## tetragonal lithium tetraborate in I41cd, no. 110
MS2 results
C33: 43.6 GPa
C44: 58.0 GPa
C66: 59.2 GPa
observed: C33 55.4 GPa (tetragonal), C44 57.3 GPa (tetragonal), C66 46.4 GPa (tetragonal)

## skutterudite cobalt triarsenide in Im-3, no. 204
DFT-PBEsol results
C33: 272 GPa
C44: 82.9 GPa
C66: 82.9 GPa